- monoclinic (NH4)2MgF4 (space group P2_1/c, No. 14): r2SCAN+rVV10 ΔHf -1.55 eV per atom
- monoclinic Pb4MnSb3O13 (space group Cm, No. 8): r2SCAN+U ΔHf -1.65 eV per atom
- rhombohedral KNa2RhBr6 (space group R3, No. 146): r2SCAN+rVV10 ΔHf -1.27 eV per atom
- cubic K4Mg3MnF12 (space group Im-3m, No. 229): r2SCAN+U ΔHf -3.45 eV per atom
- monoclinic LaYSc2S4 (space group P2/m, No. 10): r2SCAN ΔHf -2.19 eV per atom
- hexagonal CsBa(CO3)F (space group P-6m2, No. 187): r2SCAN ΔHf -2.58 eV per atom
- tetragonal Ni5Rh2Cu (space group I4/mmm, No. 139): r2SCAN ΔHf 0.05 eV per atom
- trigonal Ca2Au6In (space group P-3m1, No. 164): r2SCAN ΔHf -0.58 eV per atom
- monoclinic RhIrCl6 (space group C2, No. 5): r2SCAN+rVV10 ΔHf -0.85 eV per atom
- orthorhombic Cs2Ag2TiSe4 (space group C222, No. 21): r2SCAN+rVV10 ΔHf -1.11 eV per atom
- hexagonal Ce2PdSi3 (space group P6/mmm, No. 191): r2SCAN ΔHf -0.93 eV per atom
- hexagonal dicobalt germanide: r2SCAN ΔHf 0.07 eV per atom
- LiCo(CO3)2·4H2O (space group Cc): r2SCAN+U+rVV10 ΔHf -1.29 eV per atom
- tetragonal Ni6GaSb (space group P4/mmm, No. 123): r2SCAN ΔHf -0.20 eV per atom
- triclinic C11H10Cu2I2N2S (space group P-1, No. 2): r2SCAN+rVV10 ΔHf -0.04 eV per atom
- tetragonal Y2InGe2 (space group P4/mbm, No. 127): r2SCAN ΔHf -0.81 eV per atom
- monoclinic KH2At (space group P2_1/m, No. 11): r2SCAN+rVV10 ΔHf -0.71 eV per atom
- orthorhombic Ba2Ta2TeO10 (space group Pbca, No. 61): r2SCAN ΔHf -2.77 eV per atom
- triclinic tungsten trichloride (space group P1, No. 1): r2SCAN+U+rVV10 ΔHf -0.83 eV per atom
- orthorhombic SrCdGa4O8 (space group Imm2, No. 44): r2SCAN ΔHf -2.12 eV per atom
- primitive tetragonal LuRh4B4: r2SCAN ΔHf -0.62 eV per atom
- tetragonal Ta6MnRu (space group I4/mmm, No. 139): r2SCAN ΔHf -0.16 eV per atom
- trigonal Sr3ScTa2O9 (space group P-3m1, No. 164): r2SCAN ΔHf -3.36 eV per atom
- RaMn(SO4)2 (space group C2/m): r2SCAN+U ΔHf -2.16 eV per atom